r2SCAN+rVV10 gives CuC2O2N2H10Cl2 [P-1] a N RMS displacement per axis at 0 K of 0.067 angstrom, a H RMS displacement per axis at 0 K of 0.150 angstrom, a Cu RMS displacement per axis at 0 K of 0.052 angstrom, a C RMS displacement per axis at 0 K of 0.077 angstrom, an O RMS displacement per axis at 0 K of 0.071 angstrom and a Cl RMS displacement per axis at 0 K of 0.062 angstrom. DFT (r2SCAN) gives Heusler ScPd2Sn [Fm-3m] a Sc RMS displacement per axis at 0 K of 0.046 angstrom, a Pd RMS displacement per axis at 0 K of 0.047 angstrom and a Sn RMS displacement per axis at 0 K of 0.037 angstrom. DFT (r2SCAN) gives CsCl-type LiAg [Pm-3m] a Li RMS displacement per axis at 0 K of 0.091 angstrom and an Ag RMS displacement per axis at 0 K of 0.051 angstrom. r2SCAN+U gives MnGaMoO6 [P42nm] a Mn RMS displacement per axis at 0 K of 0.034 angstrom, a Ga RMS displacement per axis at 0 K of 0.036 angstrom, a Mo RMS displacement per axis at 0 K of 0.030 angstrom and an O RMS displacement per axis at 0 K of 0.051 angstrom. r2SCAN+U predicts that Y2CoGeO6 [P21/c] has an Y RMS displacement per axis at 0 K of 0.035 angstrom, a Co RMS displacement per axis at 0 K of 0.039 angstrom, a Ge RMS displacement per axis at 0 K of 0.033 angstrom and an O RMS displacement per axis at 0 K of 0.054 angstrom. r2SCAN+rVV10 gives Cu3Mg(OH)6Cl2 [P-3m1] a Cu RMS displacement per axis at 0 K of 0.045 angstrom, a Mg RMS displacement per axis at 0 K of 0.054 angstrom, an O RMS displacement per axis at 0 K of 0.058 angstrom, a H RMS displacement per axis at 0 K of 0.133 angstrom and a Cl RMS displacement per axis at 0 K of 0.061 angstrom. DFT (r2SCAN) predicts that LaScS3 [Pnma] has a La RMS displacement per axis at 0 K of 0.037 angstrom, a Sc RMS displacement per axis at 0 K of 0.046 angstrom and a S RMS displacement per axis at 0 K of 0.051 angstrom. DFT (r2SCAN) gives Zr9Mo4O3 [P63/mmc] a Zr RMS displacement per axis at 0 K of 0.035 angstrom, a Mo RMS displacement per axis at 0 K of 0.033 angstrom and an O RMS displacement per axis at 0 K of 0.054 angstrom.